Computed values

[r²SCAN+rVV10] hydroxylated α-cristobalite SiO₂(101) (single silanols, 4.9 OH/nm²), band of the torsion of OH bonded to Si (mixed with the rock of CH3 bonded to N; one mode per cell) at the reacting site after the step Hf-O-H* + Zr(NMe2)4 → Hf-O-Zr(NMe2)3* + HNMe2 (earlier: HfCl4 binds at O-H and loses Cl as HCl, then H2O replaces the grafted group's Cl with OH, releasing HCl (three times)), slab model with a cell area of 1.6 nm² (remark: the product may have lower forms): fraction of the band's vibrational character from the assigned motion = 53 %